fluorinated α-Al2O3(0001), with 10.2 F per nm², reaction Al* + F* + SiH4(g) → AlH* + SiH3F(g) at a top Al atom (originally bonded to 3 F and 3 O), in a rebuilt form of the surface, 1.37 nm² cell / ωB97M-V//r²SCAN+rVV10 (remark: not checked against measurements; a state may be metastable; the surface has many rebuilt forms, and lower ones may exist) / reaction energy for uptake of the ligand 0.72 eV
GaF3(01-12) at its sixfold site, reaction Ga* + F* + H(Me2amd)(g) → Ga(Me2amd)* + HF(g) (Me2amd = N,N'-dimethylacetamidinate) at a top Ga atom (originally bonded to 6 F), 2.01 nm² cell / r²SCAN+rVV10 (remark: not checked against measurements) / reaction energy for uptake of the ligand -1.57 eV
bare rutile SnO2(110), reaction Sn(SCH3)2* + CH3SH(g) → Sn(SCH3)3* + H* (on O) at a top Sn atom (originally bonded to 5 O), 1.29 nm² cell / RPBE//r²SCAN+rVV10 (remark: not checked against measurements; a state may be metastable; sensitive to the slab's thickness) / reaction energy for uptake of the ligand -0.46 eV
ZnF2 (110) surface, reaction Zn* + F* + CF3COOH(g) → Zn(CF3COO)* + HF(g) at a top Zn atom (originally bonded to 5 F), surface unit cell of 1.65 nm² / RPBE//r²SCAN+rVV10 (remark: not checked against measurements) / reaction energy for uptake of the ligand 0.03 eV
ScF3(100) at its fivefold site, reaction Sc* + N2H4(g) → Sc(N2H4)* at a top Sc atom (originally bonded to 5 F), 1.62 nm² cell / RPBE//r²SCAN+rVV10 (remark: not checked against measurements; includes a rearrangement of the surface) / reaction energy for uptake of the ligand -1.10 eV
CuCl(110), reaction Cu(THF)* + THF(g) → Cu(THF)2* at a top Cu atom (originally bonded to 3 Cl), 1.60 nm² cell / rev-vdW-DF2//r²SCAN+rVV10 (remark: not checked against measurements; a state may be metastable; the whole slab distorted, so it may not be the real surface) / reaction energy for uptake of the ligand -0.38 eV
YF3 (010) surface, reaction YI2* + F* + HI(g) → YI3* + HF(g) at a top Y atom (originally bonded to 8 F), surface unit cell of 1.66 nm² / rev-vdW-DF2//r²SCAN+rVV10 (remark: not checked against measurements) / reaction energy for uptake of the ligand 0.33 eV
β-ZrF4(100) + 1 ZrF4 unit, reaction ZrI* + F* + HI(g) → ZrI2* + HF(g) at the added Zr atom (originally bonded to 6 F), surface unit cell of 1.54 nm² / RPBE//r²SCAN+rVV10 (remark: not checked against measurements) / reaction energy for uptake of the ligand 0.53 eV
fluorinated MgO(111), with 13.1 F per nm², reaction MgCl* + F* + HCl(g) → MgCl2* + HF(g) at a top Mg atom (originally bonded to 3 O and 3 F), 1.22 nm² cell / ωB97M-V//r²SCAN+rVV10 (remark: not checked against measurements; a state may be metastable) / reaction energy for uptake of the ligand 0.81 eV
SnF4 (001) surface, reaction Sn* + F* + Hdmae(g) → Sn(dmae)* + HF(g) (dmae = 2-dimethylaminoethoxide) at a top Sn atom (originally bonded to 6 F), surface unit cell of 1.65 nm² / ωB97M-V//r²SCAN+rVV10 (remark: not checked against measurements) / reaction energy for uptake of the ligand -1.48 eV
clean CaO(100), reaction Ca(HCOO)* + HCOOH(g) → Ca(HCOO)2* + H* (on O) at a top Ca atom (originally bonded to 5 O), surface unit cell of 1.37 nm² / ωB97M-V//r²SCAN+rVV10 (remark: not checked against measurements; a state may be metastable) / reaction energy for uptake of the ligand -2.00 eV
fluorinated anatase TiO2(101) at 10.3 F/nm², reaction TiI* + F* + SiI4(g) → TiI2* + SiFI3(g) at a top Ti atom (originally bonded to 4 O and 2 F), surface unit cell of 1.16 nm² / HSE06-D3(BJ)//r²SCAN+rVV10 (remark: not checked against measurements; a state may be metastable) / reaction energy for uptake of the ligand -0.04 eV
amorphous HfOF2, reaction Hf(HCOO)* + F* + HCOOH(g) → Hf(HCOO)2* + HF(g) at a top Hf atom (originally bonded to 6 F), 1.39 nm² cell / rev-vdW-DF2//r²SCAN+rVV10 (remark: not checked against measurements; a state may be metastable; one site of one small amorphous model) / reaction energy for uptake of the ligand -0.31 eV
FeCl2 (10-14) surface, reaction Fe* + Cl* + Hhfac(g) → Fe(hfac)* + HCl(g) at a top Fe atom (originally bonded to 5 Cl), surface unit cell of 1.50 nm² / HSE06-D3(BJ)//r²SCAN+rVV10 (remark: not checked against measurements) / reaction energy for uptake of the ligand 0.45 eV
fluorinated (-111) facet of m-HfO2 carrying 18.3 F per square nanometre, reaction Hf(tfac)2* + F* + Htfac(g) → Hf(tfac)3* + HF(g) (tfac = trifluoroacetylacetonate) at a top Hf atom (originally bonded to 6 F; already out on the surface, 6.3 Å from its lattice site), reconstructed surface, 1.31 nm² cell / ωB97M-V//r²SCAN+rVV10 (remark: not checked against measurements; a state may be metastable; crowded by its periodic images; the surface has many rebuilt forms, and lower ones may exist; the surface is metastable, as it has a lower form) / reaction energy for uptake of the ligand 0.35 eV
clean bixbyite Y2O3(111), reaction YCl3(py)* + pyridine(g) → YCl3(py)2* (py = pyridine) at a top Y atom (originally bonded to 5 O), surface unit cell of 1.94 nm² / ωB97M-V//r²SCAN+rVV10 (remark: not checked against measurements; a state may be metastable) / reaction energy for uptake of the ligand -0.68 eV
amorphous-state ZrF4, reaction ZrI2* + F* + SiI4(g) → ZrI3* + SiFI3(g) at a top Zr atom (originally bonded to 6 F), surface unit cell of 1.39 nm² / HSE06-D3(BJ)//r²SCAN+rVV10 (remark: not checked against measurements; one site of one small amorphous model) / reaction energy for uptake of the ligand 0.57 eV
HfF4 (-111) surface, reaction Hf* + F* + Hacac(g) → Hf(acac)* + HF(g) at a top Hf atom (originally bonded to 6 F), surface unit cell of 1.78 nm² / rev-vdW-DF2//r²SCAN+rVV10 (remark: not checked against measurements) / reaction energy for uptake of the ligand -0.67 eV
chlorinated m-HfO2(-111) with 9.2 Cl/nm², reaction Hf(tfac)3* + Cl* + Htfac(g) → Hf(tfac)4* + HCl(g) (tfac = trifluoroacetylacetonate) at a top Hf atom (originally bonded to 4 O and 3 Cl), surface unit cell of 1.31 nm² / HSE06-D3(BJ)//r²SCAN+rVV10 (remark: not checked against measurements; crowded by its periodic images; includes the strain of a crowded layer; may include a rearrangement of the surface) / reaction energy for uptake of the ligand 0.41 eV